Crystal & Space group & System & Theory & Remark & Result & experiment \\
\hline
TbCo2Ni3 & Cmmm & -1% biaxial strain in the (100) plane & PBEsol & - & lattice constant a 4.736 Å; lattice constant b 8.359 Å; lattice constant c 3.881 Å; density 9.791 g/cm³; mean distance to the nearest neighbour 2.439 Å; shortest distance from Tb to its first shell of neighbours 2.755 Å & - \\
tetragonal HfSnSi$_2$O$_8$ & I-4m2, No. 119 & - & PBE & - & elastic constant C13 138.2 GPa; elastic constant C33 436.0 GPa; elastic constant C44 92.11 GPa; Poisson's ratio (Hill average) 0.295; longitudinal speed of sound in a polycrystal 7.319 km/s; transverse speed of sound in a polycrystal 3.947 km/s & - \\
rhombohedral Ca$_2$TiGeO$_6$ & R3, No. 146 & - & PBE & - & volume 12 Å³ per atom & - \\
tetragonal Hg$_3$S$_2$Te & I4/mmm, No. 139 & - & LDA & - & density 9.927 g/cm³; mean distance to the nearest neighbour 2.645 Å; lattice constant a 4.003 Å; lattice constant c 16.57 Å; mean distance from the Hg site to its 6 nearest neighbours 2.808 Å & - \\
rhombohedral ScCl & R-3m, No. 166 & - & rev-vdW-DF2 & - & theoretical band gap 0.0 eV & - \\
ZnCdGa4O8 & F-43m & -4.5% biaxial strain in the (001) plane, other dimensions held & HSE06@PBE & - & theoretical band gap 4.1 eV & - \\
B1 NaBr & - & -3.6% (001) biaxial strain, out-of-plane dimension fixed & PBEsol & - & mean distance to the nearest neighbour 2.860 Å; shortest distance from Na to its first shell of neighbours 2.860 Å; longest distance from Na to its first shell of neighbours 2.967 Å & - \\
tetragonal FeCo$_6$Pt & P4/mmm, No. 123 & (110) plane strained biaxially by -1.5% & EAM (force field) & - & energy relative to the unstrained cell 4.085 meV/atom; mean in-plane stress, positive in tension -3.797 GPa & - \\
monoclinic HfZr$_2$SiO$_8$ & Pm, No. 6 & - & vdW-DF2 & - & theoretical smallest direct gap 2.641 eV & - \\
monoclinic Ca$_2$Br$_3$Cl & Pm, No. 6 & uniaxial ε_[001] = +2.4%, ε$_⊥$ = 0 & revTPSS & - & electron effective mass 0.74 electron masses & - \\
orthorhombic BPS$_4$ & I222, No. 23 & (001) plane strained biaxially by +2.4% & PBEsol+D3 & without LO-TO splitting & highest zone-center phonon 725 cm⁻¹ & - \\
orthorhombic K$_2$NaGaP$_2$ & Ibam, No. 72 & uniaxial ε_[010] = +3%, ε$_⊥$ = 0 & PBE+D4 & - & theoretical band gap 1.2 eV & - \\
wurtzite GaP & P63mc & - & r2SCAN & - & lowest optical phonon at the zone centre (negative if imaginary) 81.72 cm⁻¹; mean electronic relative permittivity 9.188 & GaP (F-43m): electronic permittivity 9.08 \\
tetragonal Pb$_4$SnS$_3$Te$_2$ & I4mm, No. 107 & under uniaxial strain of +2% in the [110] direction & LDA & - & volume 28 Å³ per atom & - \\
monoclinic Mg$_2$GeSiO$_6$ & Cc, No. 9 & under uniaxial strain of +1.2% in the [010] direction & SevenNet-l3i5 (machine-learned potential) & - & energy relative to the unstrained cell 0.511 meV/atom; uniaxial stress, positive in tension 1.156 GPa & - \\
orthorhombic HfNiGe$_2$ & Pmc2$_1$, No. 26 & - & PBE & - & lowest optical phonon at the zone centre (negative if imaginary) 53.60 cm⁻¹ & - \\